DFT results

Q: What does r²SCAN give for NaLa2(CO3)3F (P-6m2)?
A: The largest shear thickness coupling k2 is 6.5 %, the largest clamped film e31f is 0.83 C/m² and the largest harvesting figure is 6.8 GPa.

Task: estimate the r²SCAN result for ZnP2 (Pna2_1, orthorhombic).
Answer: largest shear thickness coupling k2 0.0 %, largest clamped film e31f 0.07 C/m² and largest harvesting figure 0 GPa

Task: estimate the r2SCAN+rVV10 and r2SCAN result for ErAgTe2 (P-42_1m, tetragonal).
Answer: largest shear thickness coupling k2 2.0 %, largest clamped film e31f 0.56 C/m² and largest harvesting figure 2.1 GPa

Q: What does r2SCAN+rVV10 and r2SCAN give for AuAsTe (Pca2_1, orthorhombic)?
A: The largest shear thickness coupling k2 is 0.5 %, the largest clamped film e31f is 0.14 C/m² and the largest harvesting figure is 0.1 GPa.

Task: estimate the r2SCAN+rVV10 and r2SCAN result for SrCaAs2 (P-62m).
Answer: largest shear thickness coupling k2 0.6 %, largest clamped film e31f 0.16 C/m² and largest harvesting figure 0.29 GPa

Task: estimate the r²SCAN result for MgTiIrAl (F-43m, cubic).
Answer: largest shear thickness coupling k2 0.2 %, largest clamped film e31f 0.26 C/m² and largest harvesting figure 0.21 GPa

Q: What does r²SCAN give for MgZn3S4 (Pm, monoclinic)?
A: The largest shear thickness coupling k2 is 1.9 %, the largest clamped film e31f is 0.28 C/m² and the largest harvesting figure is 1.1 GPa.

Task: estimate the r2SCAN+rVV10 and r2SCAN result for MgGa2Te4 (I-42m, tetragonal).
Answer: largest shear thickness coupling k2 0.6 %, largest clamped film e31f 0.14 C/m² and largest harvesting figure 0.23 GPa

Task: estimate the r²SCAN result for K2ReH9 (P-62m, hexagonal).
Answer: largest shear thickness coupling k2 3.9 %, largest clamped film e31f 0.22 C/m² and largest harvesting figure 0.77 GPa

Task: estimate the r²SCAN result for Ba5(BO3)3Cl (C222_1, orthorhombic).
Answer: largest shear thickness coupling k2 1.1 %, largest clamped film e31f 0.29 C/m² and largest harvesting figure 0.84 GPa

Task: estimate the r²SCAN result for bertrandite (Be4Si2O7(OH)2).
Answer: largest shear thickness coupling k2 0.5 %, largest clamped film e31f 0.29 C/m² and largest harvesting figure 1.7 GPa

Task: estimate the r2SCAN+rVV10 and r2SCAN result for Nb3TeI7 (P3m1, trigonal).
Answer: largest shear thickness coupling k2 2.0 %, largest clamped film e31f 0.17 C/m² and largest harvesting figure 0.32 GPa